Computed values

Formula  Case  Functional  Remark  net growth per cycle (GPC) of Si at 400 °C [atoms/nm²]  net growth per cycle (GPC) of Ti at 400 °C [atoms/nm²]
thermal ALD of TiSi₂ films on a (021)-oriented, Si-terminated C49-TiSi₂ substrate (axes a < c < b) by successive exposures to TiF₄ and SiH₂I₂  doses: 10 Pa for 2 s then 100 Pa for 10 s, with 5 s purges  a mean-field microkinetic model on optB88-vdW//rev-vdW-DF2 (worse than guessing on published processes)  this model missed its lab check; some by-products' volatility is assumed; no growth of TiSi2; that may be false, as this functional puts deposition too far uphill; the amount may depend on the film's assumed reach  -0.24  -0.12